Within r²SCAN+rVV10//rev-vdW-DF2, the reaction Rh(C2H4)2(Cp)* → Rh(cyclo[CCHCHCHCH])(C2H4)2* + H* on Rh(111) precovered with 1.3 (Cp) per nm² (supercell area of 1.57 nm²) (remark: the same calculation in rev-vdW-DF2 missed its lab check on clean surfaces' barriers; the slab's lower magnetic state isn't used) is found to have a transition-state energy relative to the adsorbed reactant of 0.51 eV and a change in apparent activation energy relative to the clean surface, both measured from the gas phase of 0.24 eV.